Calculated properties

compound & symmetry & method & result \\
\hline
ordered ZrI$_{0.5}$Br$_{2.5}$ & Amm2 & r²SCAN+rVV10 & m$_{e}$* along c 0.92 m_e; electron effective mass along the b axis 1.7 m_e; electron effective mass m$_{e}$* along the a direction 4.9 m_e \\
melilite-type MgSr$_{2}$Si$_{2}$O$_{7}$ & - & r²SCAN & electric field gradient V$_{zz}$ at Sr -5.57 ×10²¹ V/m²; asymmetry parameter of the electric field gradient at Sr 0.00; Sr quadrupolar coupling constant C$_{Q}$ (absolute value) 41.1 MHz; highest nuclear quadrupole resonance frequency of strontium 6.85 MHz; electric field gradient V$_{zz}$ at Mg 1.38 ×10²¹ V/m²; asymmetry parameter of the electric field gradient at Mg 0.00 \\
TcAg$_{2}$NaF$_{8}$ & P2/m & r²SCAN+rVV10 & b-axis hole effective mass 0.62 m_e; m*$_{h}$ (∥ [101]) 2.1 m_e \\
EuLuCuTe3 & Cmcm & r²SCAN+rVV10 & volume 27.9 Å3/atom \\
C$_{20}$H$_{36}$NiS$_{8}$ & P$\bar{1}$ & r²SCAN+rVV10 & elastic modulus c$_{45}$ 1.7 GPa; elastic modulus c$_{46}$ 0.0 GPa; elastic modulus c$_{56}$ 1.7 GPa \\
SnAsN & P21/c & r²SCAN+rVV10 & average Bader charge of Sn 0.70 e; average Bader charge of As -0.67 e; average Bader charge of N -0.02 e \\
SnGaPt$_{2}$ & Pnma & r²SCAN & electronic density of states at the Fermi level N(E$_{F}$) 0.35 per eV per atom \\
CuK$_{2}$CsO$_{2}$ & I4/mmm & r²SCAN & average Bader charge of Cs 0.77 e; average Bader charge of K 0.79 e; average Bader charge of Cu 0.30 e; average Bader charge of O -1.32 e \\
MgCoIn2 & Imm2 & r²SCAN & E$_{form}$ 0.05 eV per atom \\
Rh$_{2}$Sr$_{3}$Sb$_{4}$ & C2/m & r²SCAN+rVV10 & interband part of Im ε(ω) at a photon energy of 0.5 eV 37; interband part of Im ε(ω) at a photon energy of 0.75 eV 27; interband part of Im ε(ω) at a photon energy of 1 eV 26; interband part of Im ε(ω) at a photon energy of 1.25 eV 21; interband part of Im ε(ω) at a photon energy of 1.5 eV 19; interband part of Im ε(ω) at a photon energy of 2 eV 12 \\
TiCeRbS$_{4}$ & P2$_{1}$/m & r²SCAN+rVV10 & b-axis hole effective mass 37 m_e \\
Ga$_{2}$ZnAuBa & I$\bar{4}$m2 & r²SCAN & n(Ba 5p) per atom summed over filled states 6.0; occupied Ba 5p band center relative to the Fermi level -13.39 eV; n(Au 5d) per atom summed over filled states 9.6; occupied Au 5d band center relative to the Fermi level -4.77 eV; n(Zn 3d) per atom summed over filled states 10; occupied Zn 3d band center relative to the Fermi level -7.36 eV \\
InAu$_{4}$MgSc$_{2}$ & R$\bar{3}$m & r²SCAN & average Bader charge of Sc 1.66 e; average Bader charge of Mg 1.61 e; average Bader charge of Au -1.34 e; average Bader charge of In 0.43 e \\
MnNaGeF$_{5}$ & C2/c & r²SCAN+U & volume 15.3 Å3/atom \\
ZnNi$_{3}$Co & P2$_{1}$/m & r²SCAN & nearest-neighbour Co–Ni distance 2.41 Å; closest Ni–Ni contact distance 2.44 Å; nearest-neighbour Ni–Zn distance 2.46 Å \\
NbGe2 & I4/mmm & r²SCAN & niobium 4d density of states at the Fermi energy per eV per niobium atom 0.57; germanium 4s density of states at the Fermi energy per eV per germanium atom 0.019; germanium 4p density of states at the Fermi energy per eV per germanium atom 0.12 \\
CoLiK$_{2}$H$_{6}$ & P$\bar{3}$m1 & r²SCAN & average Bader charge of K 0.82 e; average Bader charge of Li 0.86 e; average Bader charge of Co 0.41 e; average Bader charge of H -0.48 e \\
Al$_{2}$CuPd & P4/mmm & r²SCAN & 400–700 nm absorption cross section per volume of a sphere in water in the small-particle limit 15 μm²/μm³; 700–1350 nm absorption cross section per volume of a sphere in water in the small-particle limit 7.9 μm²/μm³ \\
Ga$_{2}$Ni$_{9}$Nb & P4/mmm & r²SCAN & average Bader volume per Nb atom 11.9 Å³; average Bader volume per Ni atom 11.4 Å³; average Bader volume per Ga atom 11.1 Å³ \\
Rb4(O2)3 & Fdd2 & r²SCAN & n(Rb 4p) per atom summed over filled states 6.0; occupied Rb 4p band center relative to the Fermi level -11.10 eV; n(O 2p) per atom summed over filled states 4.4; occupied O 2p band center relative to the Fermi level -4.05 eV \\
Zn$_{2}$Pt$_{3}$Sc & P$\bar{3}$m1 & r²SCAN & interband part of Im ε(ω) at a photon energy of 3 eV 8.8; interband part of Im ε(ω) at a photon energy of 5 eV 9.2 \\
NbLa$_{2}$CaO$_{6}$ & R$\bar{3}$ & r²SCAN & net magnetization 0.10 Bohr magnetons per atom \\
In$_{2}$Ba$_{5}$Sb$_{6}$ & Pbam & r²SCAN+rVV10 & average Bader volume per Ba atom 29.6 Å³; average Bader volume per In atom 28.0 Å³; average Bader volume per Sb atom 48.3 Å³ \\
Co$_{3}$Y$_{4}$C$_{5}$ & C2/m & r²SCAN & volume 14.7 Å3/atom \\
Sn$_{6}$SbTe$_{3}$S$_{2}$ & C2/m & r²SCAN+rVV10 & interband part of Im ε(ω) at a photon energy of 3 eV 16; interband part of Im ε(ω) at a photon energy of 5 eV 3.7 \\
Zn$_{3}$TeO$_{6}$ & P2$_{1}$/c & r²SCAN with spin–orbit coupling & valence-band spin splitting Δ$_{v}$ 0.00 meV; spin-splitting coefficient α$_{VB}$ 0.00 eV Å; magnitude of the conduction-band spin splitting 0.00 meV; SOC-induced spin-splitting parameter α (conduction band) 0.00 eV Å \\
Mg2Al2Te2Se3 & P-3m1 & r²SCAN+rVV10 & convex hull distance ΔE$_{hull}$ 3 meV atom⁻¹; cohesion energy 3.73 eV per atom; density ρ 4.22 g/cc; E$_{form}$ (SOC) -1.034 eV per atom \\
CuAuNb2S4 & P-3m1 & r²SCAN shifted to the HSE06 gap & long-wavelength index of refraction 3.72; optical dielectric constant 13.8; optical constant n at 589 nm 4.54; double refraction at long wavelengths 0.409; birefringence value (Δn) at λ = 589 nm 0.561; photon energy at which the direct absorption coefficient reaches 1 μm⁻¹ 1.26 eV \\
Ba4OF6 & P63mc & r²SCAN & electron effective mass m* 0.79 m_e \\
ordered SrAu$_{2}$Ga$_{0.5}$Al$_{1.5}$ & P$\bar{4}$m2 & r²SCAN & resistivity–mean free path product along the worst axis 35.7 ×10⁻¹⁶ Ω m² \\
Cu$_{3}$Sc$_{2}$Ca & P4/mmm & r²SCAN & interband part of Im ε(ω) at a photon energy of 0.5 eV 73; interband part of Im ε(ω) at a photon energy of 0.75 eV 42; interband part of Im ε(ω) at a photon energy of 1 eV 15; interband part of Im ε(ω) at a photon energy of 1.25 eV 8.3; interband part of Im ε(ω) at a photon energy of 1.5 eV 7.9; interband part of Im ε(ω) at a photon energy of 2 eV 8.2 \\
Ba5SiO4Br6 & C2/c & r²SCAN+rVV10 shifted to the HSE06 gap & long-wavelength index of refraction 1.83; optical dielectric constant 3.34; optical constant n at 589 nm 1.86; double refraction at long wavelengths 0.014; birefringence value (Δn) at λ = 589 nm 0.015; Abbe number V$_{d}$ 39 \\